At the HSE06 on r2SCAN+rVV10 geometries level, a free-standing (001) film of 3 cation layers cut from polar orthorhombic (Pca21) Hf0.5Zr0.5O2 (polar axis c, Hf and Zr in alternate planes, with 2 H2O taken up on each face and 1 × (H⁺ taken off on the positive face and H⁺ added on the negative face) per 26 Å² cell) (remark: not checked against measurements; sensitive to the arrangement of H) shows an E_vac(P+ face) − E_vac(P− face) of 0.51 eV and an ionisation energy change ΔIE from the bare film (bulk band-edge reference, two-face average) of -1.62 eV.